DFT results

Calculations on a vacancy of Si in beta-Si3N4 [P63/m] (charge -3, spin 1/2, about Cs symmetry, nucleus: Si with 4 N at 1.66 to 1.74 Å, 1.66 Å from the atom with the most spin) with PBEsol on HSE06 geometries yield a spin-up minus spin-down electron count in the atom's Voronoi cell of 0.008 electrons.

With DFT-HSE06, we obtain for a Si vacancy (VSi) in zinc-blende SiGe (an ordered alloy, charge -3, spin 1/2, about C2v symmetry, nucleus: Ge with 4 Si at 2.40 to 2.41 Å, 4.16 Å from the atom with the most spin, mean of 4 alike) a spin-up minus spin-down electron count in the atom's Voronoi cell of 0.017 electrons, an atomic s spin population ρs (PAW sphere) of 0.002 electrons, a Np↑ − Np↓ in the atom's PAW sphere of 0.009 electrons and a d-orbital spin population in the atom's PAW sphere of 0.001 electrons.